Relaxed structures from a DFT study of these cases:
- a 2-atom Pd cluster on θ-TaN(0001), with a full layer of NH in the places of the next N
- a single Pd adatom on θ-TaN(0001), with a full layer of NH in the places of the next N
- a 3-atom Pd cluster on θ-TaN(0001), with a full layer of NH in the places of the next N
- a 4-atom Pd cluster on θ-TaN(0001), with a full layer of NH in the places of the next N
- a 5-atom Pd cluster on θ-TaN(0001), with a full layer of NH in the places of the next N
- a 6-atom Pd cluster on θ-TaN(0001), with a full layer of NH in the places of the next N

They can include metastable forms and reference structures, such as a clean host or a free molecule. Learned potentials proposed many of the starting structures, and made any amorphous part.

A slab (H12N48Pd4Ta48, net moment 2.2 μB), relaxed in RPBE with the first 36 atoms held:
112
Lattice="10.1499 0 0 -5.0749 8.79 0 0 0 29.4" pbc="T T F"
Ta 0 0 2
Ta 5.075 0 2
Ta 2.537 1.465 2
Ta 7.612 1.465 2
Ta 0 2.93 2
Ta 5.075 2.93 2
Ta -2.538 4.395 2
Ta 2.537 4.395 2
Ta 0 5.86 2
Ta 5.075 5.86 2
Ta -2.538 7.325 2
Ta 2.537 7.325 2
N 3.383 0 3.44
N 8.458 0 3.44
N 0.846 1.465 3.44
N 5.921 1.465 3.44
N -1.692 2.93 3.44
N 3.383 2.93 3.44
N 0.846 4.395 3.44
N 5.921 4.395 3.44
N -1.692 5.86 3.44
N 3.383 5.86 3.44
N -4.229 7.325 3.44
N 0.846 7.325 3.44
Ta 0 0 4.88
Ta 5.075 0 4.88
Ta 2.537 1.465 4.88
Ta 7.612 1.465 4.88
Ta 0 2.93 4.88
Ta 5.075 2.93 4.88
Ta -2.538 4.395 4.88
Ta 2.537 4.395 4.88
Ta 0 5.86 4.88
Ta 5.075 5.86 4.88
Ta -2.538 7.325 4.88
Ta 2.537 7.325 4.88
N 3.384 0 6.336
N 8.459 0 6.336
N 0.845 1.464 6.336
N 5.92 1.465 6.335
N -1.692 2.931 6.336
N 3.383 2.93 6.335
N 0.845 4.395 6.335
N 5.92 4.395 6.335
N -1.692 5.86 6.335
N 3.383 5.859 6.336
N -4.23 7.326 6.336
N 0.846 7.325 6.335
Ta 0 0 7.82
Ta 5.077 0 7.813
Ta 2.536 1.464 7.814
Ta 7.614 1.465 7.813
Ta -0.001 2.929 7.814
Ta 5.074 2.93 7.813
Ta -2.539 4.397 7.814
Ta 2.536 4.393 7.813
Ta 0 5.86 7.813
Ta 5.074 5.862 7.814
Ta -2.538 7.326 7.814
Ta 2.539 7.325 7.813
N 3.387 0 9.236
N 5.925 1.466 9.238
N 3.381 2.926 9.238
N 8.455 2.933 9.236
N 0.843 4.392 9.238
N 5.918 4.398 9.238
N -1.694 5.864 9.238
N 3.381 5.857 9.236
N 0.85 7.325 9.238
N 8.466 0.001 9.252
N 0.841 1.457 9.253
N -4.234 7.333 9.252
Ta 5.087 0 10.73
Ta 2.543 1.453 10.721
Ta 7.619 1.478 10.72
Ta -0.013 2.929 10.722
Ta 5.074 2.93 10.723
Ta -2.544 4.406 10.731
Ta 2.532 4.384 10.731
Ta 0 5.86 10.723
Ta 5.061 5.861 10.722
Ta -2.532 7.337 10.722
Ta 2.545 7.313 10.719
Ta -0.001 0 10.764
N 3.397 0.001 11.979
N 0.869 1.509 12.004
N 5.917 1.468 11.981
N -1.698 2.943 11.978
N 3.386 2.929 11.982
N 0.844 4.399 11.982
N 5.919 4.391 11.982
N 3.376 5.848 11.977
N -1.688 5.859 11.982
N 0.842 7.323 11.981
N 5.942 7.284 12.009
N 3.333 8.789 12.008
H 3.364 0.001 12.997
H 8.081 0.003 12.984
H 5.919 1.48 12.999
H 1.009 1.732 12.998
H 3.394 2.928 13
H 8.471 2.903 12.996
H 0.835 4.402 13
H 5.909 4.387 13
H -1.677 5.864 13
H 3.395 5.89 12.994
H -4.055 7.04 12.997
H 0.845 7.31 12.999
Pd 5.014 8.763 13.855
Pd 9.233 1.248 16.012
Pd 4.245 7.427 16.012
Pd 1.388 0.023 16.066

A slab (H12N48Pd5Ta48, net moment 1.6 μB), relaxed in PBEsol with the first 36 atoms held:
113
Lattice="10.1499 0 0 -5.0749 8.79 0 0 0 29.4" pbc="T T F"
Ta 0 0 2
Ta 5.075 0 2
Ta 2.537 1.465 2
Ta 7.612 1.465 2
Ta 0 2.93 2
Ta 5.075 2.93 2
Ta -2.538 4.395 2
Ta 2.537 4.395 2
Ta 0 5.86 2
Ta 5.075 5.86 2
Ta -2.538 7.325 2
Ta 2.537 7.325 2
N 3.383 0 3.44
N 8.458 0 3.44
N 0.846 1.465 3.44
N 5.921 1.465 3.44
N -1.692 2.93 3.44
N 3.383 2.93 3.44
N 0.846 4.395 3.44
N 5.921 4.395 3.44
N -1.692 5.86 3.44
N 3.383 5.86 3.44
N -4.229 7.325 3.44
N 0.846 7.325 3.44
Ta 0 0 4.88
Ta 5.075 0 4.88
Ta 2.537 1.465 4.88
Ta 7.612 1.465 4.88
Ta 0 2.93 4.88
Ta 5.075 2.93 4.88
Ta -2.538 4.395 4.88
Ta 2.537 4.395 4.88
Ta 0 5.86 4.88
Ta 5.075 5.86 4.88
Ta -2.538 7.325 4.88
Ta 2.537 7.325 4.88
N 8.458 0 6.309
N 0.845 1.465 6.308
N 5.922 1.465 6.309
N 3.383 2.93 6.308
N 8.456 2.93 6.308
N 0.845 4.396 6.309
N 5.921 4.396 6.308
N -1.692 5.86 6.309
N 3.383 5.861 6.308
N -4.229 7.325 6.31
N 0.847 7.323 6.308
N -1.692 8.789 6.308
Ta 0.001 -0.001 7.759
Ta 2.537 1.464 7.755
Ta 7.615 1.464 7.76
Ta -0.002 2.93 7.755
Ta 5.075 2.927 7.754
Ta 2.534 4.394 7.755
Ta 7.611 4.396 7.759
Ta -0.003 5.862 7.76
Ta 5.074 5.858 7.759
Ta -2.539 7.326 7.759
Ta 2.539 7.324 7.758
Ta 0 8.789 7.755
N 5.924 1.458 9.149
N 3.381 0.011 9.161
N 8.463 0.001 9.161
N 0.856 1.468 9.161
N -1.691 2.931 9.156
N 3.376 2.919 9.161
N 0.838 4.395 9.15
N 5.918 4.391 9.155
N -1.694 5.864 9.161
N 3.381 5.856 9.155
N -4.228 7.326 9.159
N 0.846 7.327 9.155
Ta 5.091 0.001 10.603
Ta 2.537 1.464 10.637
Ta 7.616 1.463 10.631
Ta -0.007 2.944 10.603
Ta 5.082 2.916 10.604
Ta 2.521 4.395 10.605
Ta 7.607 4.398 10.618
Ta -0.005 5.863 10.63
Ta 5.073 5.857 10.619
Ta -2.544 7.324 10.618
Ta 2.543 7.323 10.618
Ta -5.072 8.784 10.617
N 5.917 1.464 11.847
N 8.455 2.931 11.847
N 3.425 3.003 11.817
N 0.845 4.391 11.847
N 5.917 4.394 11.84
N 3.384 5.857 11.84
N 0.849 7.322 11.847
N 5.912 7.311 11.84
N 3.375 8.786 11.85
N 0.803 1.452 11.866
N -1.69 5.85 11.85
N -1.686 8.75 11.868
H 0.492 1.851 12.823
H -1.154 8.682 12.801
H 8.47 0.001 12.871
H 5.778 1.482 12.884
H -1.664 2.946 12.872
H 3.452 3.042 12.87
H 0.922 4.276 12.88
H 5.882 4.349 12.861
H 3.364 5.806 12.861
H -1.697 5.866 12.871
H -4.211 7.358 12.861
H 0.854 7.352 12.871
Pd 2.319 1.085 13.436
Pd 4.548 0.797 14.724
Pd 0.878 2.779 14.755
Pd 3.423 3.094 15.062
Pd 2.303 1.01 16.053

A slab (H12N48Pd5Ta48, net moment 1.4 μB), relaxed in PBEsol with the first 36 atoms held:
113
Lattice="10.1499 0 0 -5.0749 8.79 0 0 0 29.4" pbc="T T F"
Ta 0 0 2
Ta 5.075 0 2
Ta 2.537 1.465 2
Ta 7.612 1.465 2
Ta 0 2.93 2
Ta 5.075 2.93 2
Ta -2.538 4.395 2
Ta 2.537 4.395 2
Ta 0 5.86 2
Ta 5.075 5.86 2
Ta -2.538 7.325 2
Ta 2.537 7.325 2
N 3.383 0 3.44
N 8.458 0 3.44
N 0.846 1.465 3.44
N 5.921 1.465 3.44
N -1.692 2.93 3.44
N 3.383 2.93 3.44
N 0.846 4.395 3.44
N 5.921 4.395 3.44
N -1.692 5.86 3.44
N 3.383 5.86 3.44
N -4.229 7.325 3.44
N 0.846 7.325 3.44
Ta 0 0 4.88
Ta 5.075 0 4.88
Ta 2.537 1.465 4.88
Ta 7.612 1.465 4.88
Ta 0 2.93 4.88
Ta 5.075 2.93 4.88
Ta -2.538 4.395 4.88
Ta 2.537 4.395 4.88
Ta 0 5.86 4.88
Ta 5.075 5.86 4.88
Ta -2.538 7.325 4.88
Ta 2.537 7.325 4.88
N 8.458 0 6.31
N 0.846 1.462 6.307
N 5.92 1.465 6.31
N 3.384 2.929 6.307
N 8.455 2.929 6.307
N 0.846 4.396 6.305
N 5.919 4.396 6.309
N -1.693 5.861 6.307
N 3.384 5.862 6.308
N -4.229 7.324 6.31
N 0.847 7.327 6.309
N -1.69 8.789 6.309
Ta 5.076 0.001 7.761
Ta 2.539 1.464 7.755
Ta 7.611 1.464 7.76
Ta -0.001 2.929 7.751
Ta 5.075 2.93 7.759
Ta 2.539 4.396 7.752
Ta 7.61 4.396 7.755
Ta 0 5.862 7.752
Ta 5.075 5.861 7.761
Ta -2.538 7.326 7.759
Ta 2.538 7.326 7.761
Ta 5.074 8.789 7.76
N 0.845 1.468 9.147
N -1.689 2.93 9.148
N 3.381 2.931 9.146
N 0.844 4.392 9.142
N -1.69 5.859 9.146
N 8.46 0.003 9.16
N 5.92 1.467 9.162
N 5.919 4.396 9.157
N 3.382 5.859 9.157
N -4.228 7.326 9.162
N 0.845 7.324 9.157
N -1.69 8.789 9.157
Ta 0 0.002 10.623
Ta 5.077 0 10.624
Ta 2.537 1.468 10.614
Ta 7.614 1.466 10.623
Ta -0.003 2.925 10.603
Ta 5.066 2.935 10.627
Ta -2.535 4.396 10.614
Ta 2.536 4.394 10.602
Ta 0 5.859 10.602
Ta 5.073 5.862 10.624
Ta -2.529 7.32 10.627
Ta 2.538 7.328 10.624
N 3.383 0.001 11.844
N 8.458 -0.001 11.845
N 0.854 1.461 11.824
N 5.918 1.467 11.848
N 3.379 2.924 11.825
N 8.45 2.936 11.825
N 0.844 4.394 11.8
N 5.921 4.396 11.844
N -1.695 5.853 11.825
N 3.377 5.857 11.842
N -4.227 7.324 11.848
N 0.846 7.319 11.842
H 8.476 0.03 12.867
H 3.339 0.058 12.866
H 5.918 1.487 12.87
H 0.869 1.596 12.887
H 3.249 2.933 12.899
H -1.587 3.016 12.888
H 0.82 4.352 12.865
H 5.989 4.386 12.866
H -1.619 5.748 12.899
H 3.318 5.76 12.861
H 0.789 7.217 12.861
H -4.209 7.335 12.87
Pd 3.07 3.152 14.806
Pd -1.29 5.721 14.8
Pd 0.879 1.883 14.874
Pd -1.338 3.189 14.871
Pd 0.92 4.488 14.864

A slab (H12N48Pd5Ta48), relaxed in PBEsol with the first 36 atoms held:
113
Lattice="10.1499 0 0 -5.0749 8.79 0 0 0 29.4" pbc="T T F"
Ta 0 0 2
Ta 5.075 0 2
Ta 2.537 1.465 2
Ta 7.612 1.465 2
Ta 0 2.93 2
Ta 5.075 2.93 2
Ta -2.538 4.395 2
Ta 2.537 4.395 2
Ta 0 5.86 2
Ta 5.075 5.86 2
Ta -2.538 7.325 2
Ta 2.537 7.325 2
N 3.383 0 3.44
N 8.458 0 3.44
N 0.846 1.465 3.44
N 5.921 1.465 3.44
N -1.692 2.93 3.44
N 3.383 2.93 3.44
N 0.846 4.395 3.44
N 5.921 4.395 3.44
N -1.692 5.86 3.44
N 3.383 5.86 3.44
N -4.229 7.325 3.44
N 0.846 7.325 3.44
Ta 0 0 4.88
Ta 5.075 0 4.88
Ta 2.537 1.465 4.88
Ta 7.612 1.465 4.88
Ta 0 2.93 4.88
Ta 5.075 2.93 4.88
Ta -2.538 4.395 4.88
Ta 2.537 4.395 4.88
Ta 0 5.86 4.88
Ta 5.075 5.86 4.88
Ta -2.538 7.325 4.88
Ta 2.537 7.325 4.88
N 3.383 0 6.31
N 8.46 0.001 6.308
N 0.845 1.466 6.308
N 5.92 1.464 6.309
N -1.691 2.929 6.309
N 3.382 2.931 6.309
N 0.845 4.396 6.31
N 5.92 4.394 6.308
N -1.691 5.859 6.31
N 3.384 5.859 6.308
N -4.229 7.325 6.308
N 0.845 7.325 6.31
Ta 0.004 0.002 7.756
Ta 2.537 1.468 7.757
Ta 7.61 1.463 7.757
Ta -0.001 2.934 7.759
Ta 5.072 2.927 7.756
Ta 2.535 4.4 7.758
Ta 7.612 4.393 7.756
Ta -0.003 5.863 7.761
Ta 5.077 5.859 7.755
Ta -2.535 7.325 7.759
Ta 2.536 7.326 7.751
Ta -0.003 8.789 7.76
N 8.463 0.003 9.149
N 3.388 5.863 9.147
N 3.388 -0.001 9.167
N 5.914 1.45 9.168
N 0.845 1.471 9.156
N 3.381 2.936 9.152
N 8.452 2.923 9.155
N 0.836 4.413 9.171
N 5.92 4.388 9.152
N -1.69 5.852 9.164
N -4.221 7.324 9.157
N 0.836 7.331 9.169
Ta 0.013 0.005 10.62
Ta 2.534 1.488 10.609
Ta 7.617 1.454 10.615
Ta -0.007 2.938 10.617
Ta 5.058 2.927 10.61
Ta 2.536 4.412 10.619
Ta 7.597 4.369 10.609
Ta -0.02 5.865 10.65
Ta 5.088 5.856 10.614
Ta -2.535 7.315 10.607
Ta 2.565 7.327 10.587
Ta -0.016 8.789 10.643
N 0.836 1.469 11.844
N 3.372 2.949 11.84
N 8.457 2.922 11.85
N 5.916 4.393 11.844
N 3.398 5.866 11.837
N 0.929 7.327 11.821
N 5.918 7.324 11.846
N 3.394 8.783 11.838
N 3.317 0.044 11.869
N 5.924 1.514 11.887
N 0.866 4.362 11.858
N -1.731 5.849 11.887
H 6.284 1.752 12.84
H -2.114 5.511 12.808
H 1.284 7.468 12.817
H -2.109 8.622 12.83
H 0.852 1.475 12.864
H -1.654 2.921 12.872
H 3.392 2.898 12.862
H 0.877 4.359 12.885
H 5.874 4.365 12.865
H 3.364 5.907 12.859
H 5.917 7.314 12.869
H 3.343 8.749 12.862
Pd 4.869 0.409 13.546
Pd -0.448 6.441 13.536
Pd 1.293 7.527 15.064
Pd -1.271 7.881 15.488
Pd 5.487 0.981 15.976

A slab (H12N48Pd5Ta48, net moment 0.7 μB), relaxed in PBEsol with the first 36 atoms held:
113
Lattice="10.1499 0 0 -5.0749 8.79 0 0 0 29.4" pbc="T T F"
Ta 0 0 2
Ta 5.075 0 2
Ta 2.537 1.465 2
Ta 7.612 1.465 2
Ta 0 2.93 2
Ta 5.075 2.93 2
Ta -2.538 4.395 2
Ta 2.537 4.395 2
Ta 0 5.86 2
Ta 5.075 5.86 2
Ta -2.538 7.325 2
Ta 2.537 7.325 2
N 3.383 0 3.44
N 8.458 0 3.44
N 0.846 1.465 3.44
N 5.921 1.465 3.44
N -1.692 2.93 3.44
N 3.383 2.93 3.44
N 0.846 4.395 3.44
N 5.921 4.395 3.44
N -1.692 5.86 3.44
N 3.383 5.86 3.44
N -4.229 7.325 3.44
N 0.846 7.325 3.44
Ta 0 0 4.88
Ta 5.075 0 4.88
Ta 2.537 1.465 4.88
Ta 7.612 1.465 4.88
Ta 0 2.93 4.88
Ta 5.075 2.93 4.88
Ta -2.538 4.395 4.88
Ta 2.537 4.395 4.88
Ta 0 5.86 4.88
Ta 5.075 5.86 4.88
Ta -2.538 7.325 4.88
Ta 2.537 7.325 4.88
N 3.383 0.001 6.309
N 8.459 0.001 6.309
N 0.845 1.465 6.308
N 5.92 1.465 6.31
N 3.383 2.931 6.31
N 8.457 2.929 6.309
N 0.845 4.395 6.31
N 5.92 4.395 6.308
N -1.692 5.859 6.31
N 3.384 5.859 6.309
N -4.23 7.325 6.308
N 0.845 7.325 6.309
Ta 0.002 0 7.757
Ta 5.073 -0.001 7.759
Ta 2.538 1.468 7.758
Ta 7.61 1.46 7.758
Ta -0.002 2.931 7.759
Ta 5.073 2.929 7.758
Ta 2.535 4.398 7.758
Ta 7.613 4.391 7.757
Ta -0.002 5.86 7.761
Ta 5.078 5.859 7.757
Ta -2.533 7.326 7.757
Ta 2.534 7.325 7.753
N 3.388 0.009 9.166
N 0.847 1.468 9.157
N 5.912 1.453 9.168
N 3.379 2.938 9.155
N 8.456 2.921 9.154
N 0.838 4.404 9.17
N 5.919 4.392 9.156
N -1.68 5.858 9.162
N 3.384 5.868 9.151
N -4.219 7.325 9.156
N 0.837 7.321 9.169
N 3.385 8.779 9.152
Ta 5.072 0.004 10.634
Ta 7.608 1.446 10.617
Ta 2.538 1.491 10.614
Ta -0.014 2.923 10.616
Ta 5.064 2.931 10.617
Ta 2.536 4.415 10.617
Ta 7.609 4.372 10.612
Ta -0.012 5.853 10.646
Ta 5.082 5.862 10.616
Ta -2.523 7.326 10.6
Ta 2.56 7.331 10.601
Ta -5.065 8.785 10.619
N 8.473 0.006 11.845
N 0.844 1.46 11.847
N 3.379 2.947 11.848
N 8.448 2.915 11.844
N 5.913 4.395 11.844
N -1.774 5.827 11.843
N -4.228 7.323 11.843
N 3.324 0.002 11.866
N 5.943 1.505 11.859
N 0.871 4.341 11.898
N 3.394 5.864 11.851
N 0.841 7.334 11.886
H 1.61 7.086 12.573
H 3.006 0.047 12.852
H 8.457 0.003 12.867
H 0.825 1.458 12.868
H 5.976 1.555 12.887
H 3.41 2.917 12.869
H -1.69 2.962 12.865
H 1.13 3.997 12.86
H 5.937 4.399 12.864
H 3.413 5.846 12.875
H -1.944 5.969 12.869
H -4.186 7.312 12.864
Pd -0.093 8.249 13.521
Pd 0.045 5.531 13.584
Pd -1.573 6.644 15.213
Pd 0.994 7.033 15.51
Pd 4.354 0.166 15.876

A slab (H12N48Pd5Ta48, net moment 1.4 μB), relaxed in r2SCAN+rVV10 with the first 36 atoms held:
113
Lattice="10.1499 0 0 -5.0749 8.79 0 0 0 29.4" pbc="T T F"
Ta 0 0 2
Ta 5.075 0 2
Ta 2.537 1.465 2
Ta 7.612 1.465 2
Ta 0 2.93 2
Ta 5.075 2.93 2
Ta -2.538 4.395 2
Ta 2.537 4.395 2
Ta 0 5.86 2
Ta 5.075 5.86 2
Ta -2.538 7.325 2
Ta 2.537 7.325 2
N 3.383 0 3.44
N 8.458 0 3.44
N 0.846 1.465 3.44
N 5.921 1.465 3.44
N -1.692 2.93 3.44
N 3.383 2.93 3.44
N 0.846 4.395 3.44
N 5.921 4.395 3.44
N -1.692 5.86 3.44
N 3.383 5.86 3.44
N -4.229 7.325 3.44
N 0.846 7.325 3.44
Ta 0 0 4.88
Ta 5.075 0 4.88
Ta 2.537 1.465 4.88
Ta 7.612 1.465 4.88
Ta 0 2.93 4.88
Ta 5.075 2.93 4.88
Ta -2.538 4.395 4.88
Ta 2.537 4.395 4.88
Ta 0 5.86 4.88
Ta 5.075 5.86 4.88
Ta -2.538 7.325 4.88
Ta 2.537 7.325 4.88
N 3.384 -0.001 6.315
N 8.458 0.001 6.317
N 0.846 1.464 6.315
N 5.921 1.465 6.316
N 3.384 2.929 6.315
N 8.457 2.93 6.315
N 0.845 4.395 6.313
N 5.919 4.395 6.315
N -1.693 5.86 6.315
N 3.384 5.862 6.315
N -4.229 7.325 6.315
N 0.847 7.326 6.315
Ta 5.077 0.001 7.772
Ta 2.539 1.462 7.767
Ta 7.611 1.464 7.772
Ta -0.002 2.928 7.764
Ta 5.075 2.93 7.769
Ta 2.539 4.396 7.763
Ta 7.609 4.395 7.767
Ta 0 5.862 7.763
Ta 5.075 5.862 7.772
Ta -2.538 7.325 7.769
Ta 2.539 7.328 7.772
Ta 5.075 8.788 7.772
N 8.46 0.004 9.181
N 0.841 1.468 9.168
N 5.919 1.464 9.181
N -1.687 2.928 9.169
N 3.385 2.931 9.161
N 0.843 4.39 9.161
N 5.914 4.399 9.176
N -1.692 5.863 9.161
N 3.385 5.859 9.173
N -4.229 7.323 9.18
N 0.844 7.326 9.172
N -1.685 8.787 9.175
Ta 2.557 1.454 10.639
Ta -0.012 2.908 10.633
Ta 5.049 2.934 10.646
Ta 2.553 4.397 10.624
Ta 7.592 4.406 10.64
Ta -0.006 5.875 10.622
Ta 5.068 5.867 10.65
Ta -2.522 7.305 10.645
Ta 5.066 8.789 10.65
Ta 7.616 1.458 10.651
Ta 2.551 7.349 10.651
Ta 0.01 8.787 10.65
N 3.352 2.925 11.844
N 0.841 4.388 11.815
N -1.68 5.829 11.843
N 8.464 0.01 11.876
N 0.873 1.473 11.852
N 5.919 1.482 11.875
N -1.695 2.959 11.857
N 5.916 4.386 11.87
N 3.357 5.854 11.866
N -4.214 7.333 11.874
N 0.853 7.3 11.865
N -1.698 8.781 11.87
H 3.323 0.047 12.884
H 8.469 0.014 12.888
H 5.916 1.512 12.889
H 0.909 1.637 12.885
H 3.252 2.974 12.894
H -1.573 3.075 12.886
H 0.838 4.384 12.854
H 5.984 4.368 12.884
H 3.264 5.735 12.876
H -1.581 5.769 12.891
H 0.793 7.151 12.877
H -4.186 7.348 12.888
Pd -0.958 6.247 14.741
Pd 3.306 3.543 14.815
Pd 1.09 2.321 14.86
Pd -1.119 3.723 14.908
Pd 1.217 4.963 14.9

A slab (H12N48Pd5Ta48, net moment 1.9 μB), relaxed in RPBE with the first 36 atoms held:
113
Lattice="10.1499 0 0 -5.0749 8.79 0 0 0 29.4" pbc="T T F"
Ta 0 0 2
Ta 5.075 0 2
Ta 2.537 1.465 2
Ta 7.612 1.465 2
Ta 0 2.93 2
Ta 5.075 2.93 2
Ta -2.538 4.395 2
Ta 2.537 4.395 2
Ta 0 5.86 2
Ta 5.075 5.86 2
Ta -2.538 7.325 2
Ta 2.537 7.325 2
N 3.383 0 3.44
N 8.458 0 3.44
N 0.846 1.465 3.44
N 5.921 1.465 3.44
N -1.692 2.93 3.44
N 3.383 2.93 3.44
N 0.846 4.395 3.44
N 5.921 4.395 3.44
N -1.692 5.86 3.44
N 3.383 5.86 3.44
N -4.229 7.325 3.44
N 0.846 7.325 3.44
Ta 0 0 4.88
Ta 5.075 0 4.88
Ta 2.537 1.465 4.88
Ta 7.612 1.465 4.88
Ta 0 2.93 4.88
Ta 5.075 2.93 4.88
Ta -2.538 4.395 4.88
Ta 2.537 4.395 4.88
Ta 0 5.86 4.88
Ta 5.075 5.86 4.88
Ta -2.538 7.325 4.88
Ta 2.537 7.325 4.88
N 3.383 0 6.336
N 8.458 0 6.335
N 0.846 1.465 6.335
N 5.92 1.465 6.335
N -1.692 2.93 6.334
N 3.383 2.93 6.336
N 0.846 4.395 6.335
N 5.92 4.395 6.335
N -1.692 5.861 6.335
N 3.383 5.86 6.336
N -4.229 7.325 6.336
N 0.846 7.326 6.335
Ta 0 -0.001 7.815
Ta 5.074 0.001 7.815
Ta 2.537 1.465 7.815
Ta 7.612 1.465 7.814
Ta 0 2.93 7.813
Ta 5.074 2.93 7.815
Ta -2.538 4.395 7.812
Ta 2.537 4.395 7.814
Ta 0 5.861 7.813
Ta 5.074 5.86 7.815
Ta -2.538 7.326 7.815
Ta 2.537 7.326 7.815
N 3.383 -0.001 9.242
N 8.458 0.001 9.241
N 0.845 1.465 9.24
N 5.921 1.466 9.241
N -1.692 2.931 9.237
N 3.381 2.93 9.241
N 0.845 4.395 9.236
N 5.92 4.395 9.238
N -1.693 5.859 9.234
N 3.381 5.86 9.241
N -4.228 7.324 9.241
N 0.846 7.327 9.239
Ta 5.076 0.001 10.726
Ta 2.537 1.464 10.728
Ta 7.614 1.467 10.726
Ta 0 2.93 10.721
Ta 5.072 2.931 10.727
Ta -2.539 4.396 10.719
Ta 2.535 4.395 10.73
Ta -0.001 5.862 10.722
Ta 5.073 5.859 10.726
Ta -2.536 7.322 10.732
Ta 2.538 7.327 10.727
Ta -5.074 8.789 10.726
N 3.384 0 11.984
N 8.459 0.001 11.981
N 0.844 1.466 11.979
N 5.92 1.467 11.981
N -1.691 2.934 11.973
N 3.382 2.929 11.983
N 0.84 4.398 11.978
N 5.922 4.395 11.978
N -1.688 5.857 11.977
N 3.383 5.861 11.983
N 0.846 7.324 11.979
N 5.92 7.323 11.983
H 8.459 0.016 12.998
H 0.824 1.483 12.998
H 5.933 1.473 12.999
H 3.379 2.934 13.001
H -1.683 2.98 12.995
H 0.802 4.406 13.008
H 5.97 4.396 12.997
H -1.648 5.783 13.015
H 3.38 5.859 13.001
H 0.831 7.302 12.997
H 5.918 7.322 13.002
H -1.688 8.786 13.002
Pd -0.073 3.948 15.214
Pd -2.156 5.631 15.189
Pd 7.647 3.12 16.038
Pd -0.303 2.305 17.298
Pd -1.111 4.83 17.529

A slab (H12N48Pd5Ta48, net moment 3.2 μB), relaxed in r2SCAN+rVV10 with the first 36 atoms held:
113
Lattice="10.1499 0 0 -5.0749 8.79 0 0 0 29.4" pbc="T T F"
Ta 0 0 2
Ta 5.075 0 2
Ta 2.537 1.465 2
Ta 7.612 1.465 2
Ta 0 2.93 2
Ta 5.075 2.93 2
Ta -2.538 4.395 2
Ta 2.537 4.395 2
Ta 0 5.86 2
Ta 5.075 5.86 2
Ta -2.538 7.325 2
Ta 2.537 7.325 2
N 3.383 0 3.44
N 8.458 0 3.44
N 0.846 1.465 3.44
N 5.921 1.465 3.44
N -1.692 2.93 3.44
N 3.383 2.93 3.44
N 0.846 4.395 3.44
N 5.921 4.395 3.44
N -1.692 5.86 3.44
N 3.383 5.86 3.44
N -4.229 7.325 3.44
N 0.846 7.325 3.44
Ta 0 0 4.88
Ta 5.075 0 4.88
Ta 2.537 1.465 4.88
Ta 7.612 1.465 4.88
Ta 0 2.93 4.88
Ta 5.075 2.93 4.88
Ta -2.538 4.395 4.88
Ta 2.537 4.395 4.88
Ta 0 5.86 4.88
Ta 5.075 5.86 4.88
Ta -2.538 7.325 4.88
Ta 2.537 7.325 4.88
N 3.383 0.001 6.315
N 8.459 0.002 6.316
N 0.845 1.466 6.315
N 5.92 1.465 6.316
N 3.383 2.931 6.316
N 8.457 2.929 6.316
N 0.845 4.395 6.316
N 5.92 4.394 6.315
N -1.692 5.859 6.317
N 3.384 5.859 6.314
N -4.229 7.326 6.315
N 0.844 7.325 6.315
Ta 0.002 0.001 7.768
Ta 2.538 1.468 7.769
Ta 7.61 1.461 7.769
Ta -0.002 2.931 7.771
Ta 5.072 2.929 7.77
Ta -2.537 4.393 7.768
Ta 2.534 4.399 7.769
Ta 0 5.86 7.772
Ta 5.078 5.86 7.768
Ta -2.533 7.325 7.768
Ta 2.534 7.324 7.764
Ta -0.002 8.789 7.772
N 3.391 0.007 9.183
N 0.845 1.47 9.175
N 5.911 1.452 9.186
N 3.381 2.936 9.172
N 8.458 2.922 9.172
N 0.84 4.401 9.186
N 5.918 4.395 9.174
N -1.682 5.858 9.177
N 3.384 5.867 9.167
N -4.22 7.324 9.174
N 0.84 7.322 9.184
N 3.383 8.782 9.169
Ta 7.612 1.435 10.642
Ta 2.543 1.497 10.635
Ta -0.017 2.926 10.642
Ta 5.05 2.935 10.641
Ta -2.534 4.388 10.635
Ta 2.536 4.419 10.642
Ta 5.082 5.863 10.638
Ta -2.516 7.314 10.626
Ta 2.556 7.328 10.623
Ta 5.071 8.787 10.64
Ta 5.078 0.001 10.66
Ta -0.005 5.855 10.67
N 3.314 0.006 11.886
N 8.469 0.002 11.87
N 0.848 1.453 11.869
N 5.939 1.511 11.883
N 3.376 2.943 11.873
N 8.435 2.917 11.867
N 0.873 4.329 11.929
N 5.923 4.389 11.867
N -1.755 5.833 11.868
N 3.398 5.864 11.877
N -4.22 7.333 11.866
N 0.834 7.325 11.922
H 1.573 7.109 12.62
H 8.461 0.014 12.883
H 2.993 0.062 12.857
H 0.842 1.442 12.883
H 5.991 1.591 12.896
H 3.413 2.897 12.885
H 8.43 2.948 12.881
H 1.15 3.977 12.864
H 5.949 4.375 12.879
H 3.42 5.841 12.892
H -1.953 5.943 12.873
H -4.188 7.341 12.879
Pd -0.115 8.243 13.604
Pd 0.032 5.492 13.69
Pd -1.557 6.634 15.378
Pd 0.96 7.025 15.623
Pd 4.339 0.183 15.976
